Simulation summary

Compound & Space group & Theory & Mean Bader basin volume (Ti) [Å³] & Mean Bader basin volume (Zn) [Å³] \\
\hline
TiZn$_{3}$ & P6$_{3}$/mmc, No. 194 & r²SCAN & 11.1 & 15.5 \\